the gas-phase insertion TaCl5 + SiHCl → Ta(SiHCl2)Cl4 was studied in ωB97X-D3(BJ) (remark: an atom bridges the metal and another atom in the product), where its Ta···Cl distance for the cleaved bond in the product equals 4.09 Å, its Mayer bond order of the broken Ta-Cl bond in the product equals 0.03, its product Ta-Si bond length (bond formed by the reaction) equals 2.55 Å, its Ta–Si Mayer bond order in the product (new bond) equals 0.86, its product Si-Cl bond length (bond formed by the reaction) equals 2.04 Å and its Si–Cl Mayer bond order in the product (new bond) equals 1.20.

the protonolysis channel of the gas-phase Ta(CH3)3Cl2 + CH3C(O)OH reaction leading to Ta(CH3C(O)O)(CH3)3Cl + HCl was studied in ωB97X-D3(BJ), where its Ta–Cl bond distance (reacting bond, first reactant) equals 2.33 Å, its first-reactant Mayer bond order for the Ta–Cl bond that undergoes reaction equals 1.11, its Hirshfeld stockholder charge of the first reactant's tantalum atom equals 0.68 e, its r(H-O) for the reacting bond of reactant 2 equals 0.97 Å and its second-reactant Mayer bond order for the H–O bond that undergoes reaction equals 0.95.